Computed values

With DFT (r2SCAN), we obtain for a Sb-on-Ga antisite defect in zinc-blende gallium antimonide (charge +2) a Bader charge of Sb (one atom 0.0 Å from the defect's centre) of 0.03 e, a Bader charge of Sb (mean over 4 atoms 2.8 Å from the defect's centre) of -0.17 e and a Bader charge of Ga (mean over 11 atoms 4.4 Å from the defect's centre) of 0.31 e.